When the gas-phase ion-pair formation e⁻ + ZnEt → Zn⁺ + C2H5⁻ + e⁻ is calculated with CCSD(T)//ωB97X-D3(BJ) (remark: not checked against measurements), the minimum energy thermochemically required for the reaction at 0 K is 10.11 eV.

We ran ωB97M-V//ωB97X-D3(BJ) on the gas-phase dissociative ionization e⁻ + InCl2(NMe3) → InCl2⁺ + NMe3 + 2 e⁻ (remark: not checked against measurements) and found that its minimum energy thermochemically required for the reaction at 0 K is 9.25 eV.

When gaseous HfHCl2 (name: dichlorohydridohafnium) is calculated with ωB97X-D3(BJ), the Hf–H distance is 1.874 Å, the center–ligand internuclear distance R(Hf–Cl) is 2.332 Å, the angle between two Hf–Cl bonds is 126 ° and the θ(Cl–Hf–H) is 117 °.

We ran HISS on interstitial potassium (K_i) in low quartz (silicon(IV) oxide) (net spin moment: 1 μB for charge 0, 0 μB for charge -1, metastable defect configuration for charge 0) (remark: one charge is never the lowest (negative U)) and found that its configuration-coordinate difference ΔQ between the q = 0 and q = -1 equilibrium geometries is 6.47 amu^½ Å and its max. atomic displacement, 0/-1 is 0.45 Å.

When the reaction H2(g) + Cl* → H* + HCl(g) (exchange with a surface group; the two bonds swap partners) at a surface Si atom on Cl-covered Si(001)-2×1, strained by −1.5% in its plane (surface cell area 2.29 nm²) is calculated with ωB97M-V//r²SCAN+rVV10 with a CCSD(T) cluster correction (remark: not checked against measurements), the adsorption energy before reaction (negative if bound) is -0.04 eV, the net reaction energy including product desorption, from separated reactants to separated products is 0.69 eV, the energy change from separated reactants to products still adsorbed on the surface is 0.54 eV and the product desorption energy is 0.14 eV.

When the polar o-phase of Hf0.5Zr0.5O2 (space group Pca2_1) doped with W at 12.5% of cation sites and charge-balanced by vacancies on 6.25% of cation sites (fully relaxed (zero stress), one Zr14Hf12W4O64 SQS realization, single ferroelectric domain, Voigt axes 1 ∥ long lattice vector and 3 ∥ P counted from fluorite) is calculated with DFT (PBEsol) (remark: not checked against measurements; the polar phase is strongly distorted), the elastic constant C44 is 59 GPa, the elastic constant C55 is 39 GPa and the elastic constant C66 is 78 GPa.

We ran HSE06 hybrid DFT on a fluorine–hydrogen defect pair (F_O–H_i) in theta-aluminium oxide (space group #12) (lowest formation energy configuration for each q) (remark: a charge isn't stable at this strain; not checked against measurements) and found that its formation energy change ΔE_form at the VBM for defect charge -2 and a +1.5% hydrostatic change in cell volume is -206 meV.

We ran ωB97M-V//ωB97X-D3(BJ) on the gas-phase dissociative ionization e⁻ + InCpMe2 → InMe2⁺ + Cp + 2 e⁻ (remark: not checked against measurements) and found that its minimum energy thermochemically required for the reaction at 0 K is 8.40 eV.

When InAs (F-43m) with Sn on 3.12% of the In sites (5.6×10²⁰ cm⁻³) (periodic array of neutral dopants, at the undoped r2SCAN+rVV10 lattice, no spin-orbit coupling) is calculated with LAK on r²SCAN geometries (remark: not checked against measurements), the height of the Fermi level above the conduction band bottom for rigid-band doping of the pure crystal to the same free-electron density is 1.183 eV and the Fermi-level DOS of the undoped crystal in the rigid-band approximation (RBA) at the same electron density n is 3.2e+21 per eV per cm³.

When the bond scission of adsorbed CH2CCH2 that gives CH2C* and CH2* on Si-terminated WSi2(112) with the tetragonal crystal structure is calculated with optB88-vdW//rev-vdW-DF2 (remark: not checked against measurements; the surface itself rearranges), the energy of reaction with all species adsorbed separately is -0.08 eV.

We ran HISS on N on O's site in amorphous InGaZnO4 (at an O site originally bonded to Ga at 1.89 Å, Ga at 1.89 Å, In at 2.20 Å) (remark: a learned potential made the glass; not checked against measurements, and a related check on crystals missed; a single hole may be bound too weakly; one site in one model) and found that its correlation energy U including structural relaxation is 0.59 eV.

We ran ωB97M-V//ωB97X-D3(BJ) on gaseous ReO2F (name: fluorodioxorhenium) and found that its weight of Re-centered 5d orbitals in the vertical-ionization hole orbital is 62 %, its weight of Re-centered 6s orbitals in the vertical-ionization hole orbital is 29 %, its weight of O-centered 2p orbitals in the vertical-ionization hole orbital is 8 % and its rms radius of the orbital vacated by ionization without geometry relaxation is 1.3 Å.

When a Ga atom (bonded to 4 O; 3.83 Å from the defect) at an O vacancy (charge +2; the missing O was bonded to 2 In and 1 Ga; nearest metals Ga at 2.0 Å, In at 2.0 Å, In at 2.9 Å, In at 3.4 Å and Ga at 3.5 Å) in amorphous In-Ga-Zn oxide (In:Ga:Zn = 1:2:1) is calculated with r2SCAN meta-GGA (remark: not checked against measurements; a learned potential made the glass; includes a lasting rearrangement of the glass; without the cell's charged background, about 0.2 eV higher per unit of positive charge; with the core hole its sign may differ), the initial-state ΔBE(Ga 1s) vs. the Ga mean in the defect-free film is 0.27 eV and the initial-state contribution to the Ga 1s binding energy shift, referenced to the same atom with no defect present is 0.17 eV.

We ran r²SCAN+rVV10 on the reaction O-H* + MoCl5 → O-MoCl4* + HCl at a full inhibitor layer of butylphosphonic acid (bound by BuPO3H2 + OH* → PC4H10O3* + H2O; 3.3 per nm²) on amorphous HfO2 with 6.7 OH per nm² (1.19 nm² cell) (remark: not checked against measurements; one patch of a glass that a learned potential made) and found that its reaction energy from the separated reactants to the adsorbed products is -0.42 eV.

When the reaction Sn* + pyridine(g) → Sn(py)* (py = pyridine) at a top Sn atom (originally bonded to 6 F) on SnF4 (001) (surface unit cell of 1.65 nm²) is calculated with r²SCAN+rVV10 (remark: not checked against measurements), the ΔE of ligand uptake is -1.90 eV.

When gaseous SiH2(NMe3) is calculated with PBE0-D3(BJ), the r(Si-H) between the central atom and the ligand is 1.530 Å, the r(Si-N) between the central atom and the ligand is 2.022 Å, the IAO atomic charge at the Si centre is -0.01 e and the q_Bader(Si), central atom is 1.37 e.

When an isolated pair of neutral As and Rb atoms (lowest electronic state found, positive if the Rb end is positive) is calculated with scalar-relativistic r²SCAN, the dipole moment function μ(R) at R = 0.3 Å is 1.80 D, the dipole moment function μ(R) at R = 0.35 Å is 1.20 D, the dipole moment function μ(R) at R = 0.4 Å is -3.31 D, the dipole moment function μ(R) at R = 0.45 Å is 1.71 D, the dipole moment function μ(R) at R = 0.5 Å is 1.47 D and the dipole moment function μ(R) at R = 0.6 Å is 2.21 D.

When the gas-phase ion-pair formation e⁻ + Al(iPr)Cl2 → AlCl2⁻ + iPr⁺ + e⁻ is calculated with ωB97M-V//ωB97X-D3(BJ) (remark: not checked against measurements), the minimum energy thermochemically required for the reaction at 0 K is 8.01 eV.

We ran B2GP-PLYP-D3(BJ)//ωB97X-D3(BJ) on the gas-phase dissociative ionization e⁻ + InMe(OAc) → InMe⁺ + OAc + 2 e⁻ (remark: not checked against measurements) and found that its minimum energy thermochemically required for the reaction at 0 K is 10.17 eV.

When pyridine adsorbed on the clean Al(111) surface (molecularly adsorbed at 0.91 per nm²) is calculated with r²SCAN+rVV10 (remark: this method missed its lab check), the ΔE_ads (negative means binding) is -0.91 eV.

We ran rev-vdW-DF2 on CHOH adsorbed on the nitrogen-terminated (10-11) face of epsilon-phase TaN (remark: some starts fell apart, so it may be short-lived) and found that its q_Bader(ads) is -0.87 e, its ΔΦ (after minus before adsorption) at one adsorbate per 1.12 nm² is -0.05 eV and its upper end of the adsorbate's harmonic vibrational spectrum is 3504 cm^-1.

When an intermediate of the gas-phase reaction Ru(C2H5)Cp(CO)2 + SiCl(OSiH3)3 → RuCpCl(CO)2 + Si(OSiH3)3(CH2CH3) (singlet, whose only reacting bonds are the old Ru-C and the new Si-C; second reactant: a molecular model of a chloride; surface modeled: silica) is calculated with ωB97X-D3(BJ), the ruthenium–carbon distance for the bond that the reaction cleaves is 2.49 Å, the ruthenium-carbon bond order from Mayer analysis for the bond that the reaction breaks is 0.38, the silicon–chlorine distance for the bond that the reaction cleaves is 3.21 Å, the silicon-chlorine bond order from Mayer analysis for the bond that the reaction breaks is 0.14, the Ru-Cl internuclear distance for the bond formed in going from reactants to products is 3.50 Å and the Ru-Cl Mayer bond order (bond formed by the reaction) is 0.06.

When the gas-phase dissociative ionization e⁻ + C2HF5 → CHF2CF2⁺ + F + 2 e⁻ (parent molecule: pentafluoroethane) is calculated with PBE0-D3(BJ)//ωB97X-D3(BJ), the minimum energy thermochemically required for the reaction at 0 K is 14.16 eV.

We ran rev-vdW-DF2 on one F atom filling a single Si vacancy 5.0 Å beneath the Si/Ti-terminated (210) facet of TiSi (axes b < c < a, F relaxes off the site) and found that its z(F) − z(top atoms of clean surface) is -4.93 Å, its F displacement from the ideal lattice site is 0.81 Å, its distance from the fluorine atom to its nearest titanium neighbor is 1.97 Å, its AIM atomic charge q_F is -0.84 e and its Δr_max (host atoms) is 0.13 Å.